{"compound": "MgRhIn", "space_group": "P4_2/mmc", "method": "r2SCAN meta-GGA", "bulk modulus [GPa]": 96}
{"compound": "RbAu2Pb2", "space_group": "C2/m", "method": "r2SCAN meta-GGA", "electrons per atom (filled shells, Rb 4p)": 6.0, "band centre from the Fermi level (filled shells, Rb 4p) [eV]": -12.29, "electrons per atom (filled shells, Au 5d)": 9.7, "band centre from the Fermi level (filled shells, Au 5d) [eV]": -4.51, "electrons per atom (filled shells, Pb 6s)": 1.8, "band centre from the Fermi level (filled shells, Pb 6s) [eV]": -8.47}
{"compound": "Mn3Pd4Zn", "space_group": "I4/mmm", "method": "r2SCAN meta-GGA", "states at the Fermi level [per eV per atom]": 0.14}
{"compound": "ScHfSnC", "space_group": "P6_3mc", "method": "r2SCAN meta-GGA", "permittivity at 633 nm (ε1)": 3.3, "permittivity at 633 nm (ε2)": 19}
{"compound": "Y2Au2Zn", "space_group": "P4/mbm", "method": "r2SCAN meta-GGA", "interband ε2 (0.5 eV)": 67, "interband ε2 (0.75 eV)": 39, "interband ε2 (1 eV)": 32, "interband ε2 (1.25 eV)": 26, "interband ε2 (1.5 eV)": 20, "interband ε2 (2 eV)": 9.7}
{"compound": "ordered Pd3Ga0.75Al0.25", "space_group": "P4/mmm", "method": "r2SCAN meta-GGA", "mean interband ε2 from 800 to 2500 nm": 27}
{"compound": "PuP4O12", "space_group": "C2/m", "method": "r2SCAN+U", "mean Bader basin volume (Pu) [Å³]": 15.1, "mean Bader basin volume (P) [Å³]": 2.8, "mean Bader basin volume (O) [Å³]": 16.0}
{"compound": "TaS2BrCl", "space_group": "P-1", "method": "r2SCAN+rVV10", "volume [Å³ per atom]": 23.0}
{"compound": "Y2NiRh3Ge4", "space_group": "P-4m2", "method": "r2SCAN meta-GGA", "electrons per atom (filled shells, Y 4d)": 2.0, "band centre from the Fermi level (filled shells, Y 4d) [eV]": -2.83, "electrons per atom (filled shells, Ni 3d)": 8.8, "band centre from the Fermi level (filled shells, Ni 3d) [eV]": -2.35, "electrons per atom (filled shells, Rh 4d)": 8.4, "band centre from the Fermi level (filled shells, Rh 4d) [eV]": -3.15}
{"compound": "Ca11Re4O24", "space_group": "I4_1", "method": "HSE06 hybrid DFT", "theoretical least direct gap [eV]": 0.91}
{"compound": "Zr2Ir3Al9", "space_group": "Cmcm", "method": "r2SCAN meta-GGA", "remark": "metallic, and in good metals electrons carry most of the heat", "bulk over shear modulus": 1.46, "longitudinal sound speed [km/s]": 6.37, "transverse sound speed [km/s]": 3.81, "mean sound speed [km/s]": 4.22, "Debye temperature [K]": 501, "minimum lattice thermal conductivity [W/(m K)]": 1.2}
{"compound": "CuZnGa", "space_group": "Pnma", "method": "r2SCAN meta-GGA", "wavelength (dip in reflectance) [nm]": 520, "reflectance (dip in reflectance) [%]": 63}